{"compound": "gaseous SiOFBr⁻", "system": "doublet, anion of: bromofluorooxosilicon", "method": "ωB97X-D3(BJ)", "ZPVE [eV]": 0.186}
{"compound": "GaP", "space_group": "F-43m", "system": "slip by 1/2[110] on (001), between atomic planes 1.36 Å apart", "method": "LDA on r2SCAN geometries", "remark": "not checked against measurements", "unstable SFE with out-of-plane relaxation only [mJ/m²]": 2496}
{"compound": "clean Co(0001) surface", "system": "adsorbed atomic H, surface coverage 1.19 nm⁻²", "method": "r2SCAN on r2SCAN+rVV10 geometries", "surface work function in the presence of the adsorbate [eV]": 5.02}
{"compound": "reaction FeCl(CO)(g) + e⁻ → FeCl⁻(g) + CO(g)", "method": "CCSD(T)//ωB97X-D3(BJ)", "remark": "not checked against measurements", "thermochemical threshold E_th(0 K) [eV]": -0.08}
{"compound": "neutral Ca atom interacting with a neutral Fe atom in vacuum", "system": "lowest-lying state found, central collision (b = 0), energy in the centre-of-mass frame", "method": "scalar-relativistic Hartree-Fock", "remark": "not checked against measurements", "r_min at 3000 eV [angstrom]": 0.3332}
{"compound": "clean Mo(110) surface", "system": "reaction Mo(cht)(CO)3 → Mo(cht)(CO)2* + CO* (Mo(cht)(CO)3 = tricarbonyl(cycloheptatriene)molybdenum) at a full inhibitor layer of aniline (bound by aniline → C6H6N* + ½ H2; 2.6 per nm²), less one molecule per cell,, 1.54 nm² slab cell, gas phase at 10 Pa", "method": "transition-state theory on r2SCAN+rVV10", "remark": "not checked against measurements; a spectator ligand has slipped on or left its metal; an unconfirmed saddle; with estimated vibrations", "E_a(from adsorbed state, 250 °C) in the Arrhenius rate law [eV]": 1.22, "log10 of the frequency factor for reaction of the adsorbed molecule in s⁻¹ at 250 °C": 13.1, "log10 k_fwd (k_fwd in s⁻¹, adsorbed reactant) at 250 °C": 1.3, "log10 of the reverse rate constant in s⁻¹ at 250 °C": 11.1, "log₁₀ of the forward reaction rate per surface site (s⁻¹) at 250 °C, back reaction ignored": 1.3}
{"compound": "4H-SiC", "space_group": "P63mc", "system": "interstitial C, 4H polytype, charge 0, spin 1, about Cs symmetry, nucleus: Si with 4 C at 1.78 to 1.89 Å, 2.64 Å from the atom with the most spin", "method": "PBEsol on HSE06 geometries", "Voronoi atomic spin population ρ [electrons]": 0.059}
{"compound": "reaction Cu(acac)2* → Cu(acac)* + acac* on Al-terminated θ-CuAl2(001) precovered with 21.9 Cu per nm²", "system": "1.83 nm² cell, acac: acetylacetonate", "method": "harmonic transition-state theory on rev-vdW-DF2", "remark": "this method missed its lab check on clean surfaces' barriers; the barrier may be far too high, as the path may not begin at the reactant's lowest pose; the surface itself rearranges; counts from the reactant's rearranged layer; the layer is metastable; may be too fast, as any rise to the separated fragments isn't counted", "base-10 logarithm of the reactive sticking coefficient at 300 °C": 0.0}